At the r²SCAN+rVV10 level, the reaction La-O-H* + InMe3 → La-O-InMe2* + CH4 (next cycle's ligand exchange; following O-H* + LaCp3 → O-La(C5H5)2* + CpH and then O-La(C5H5)2* + H2O → O-La(C5H5)(OH)* + CpH and then O-La(C5H5)(OH)* + H2O → O-La(OH)2* + CpH; the grafted La is bonded to two O and two OH of the surface) on α-cristobalite SiO2(101) with a single-silanol surface concentration of 4.9 × 10¹⁴ cm⁻² (1.63 nm² cell) (remark: the reference surface relaxed to a lower form; the starting fragment isn't quite the equation's) shows a length of the new In-O bond in the product of 2.12 Å.

At the r²SCAN+rVV10 level, the reaction O-H* + In(acac)3 → O-In(acac)2* + Hacac (first ligand exchange) on hydroxylated rutile-phase SnO2(110) bearing 4.7 terminal and 4.7 bridging OH groups per nm² (1.29 nm² cell) (remark: sensitive to the slab's thickness) shows a length of the new In-O bond in the product of 2.14 Å.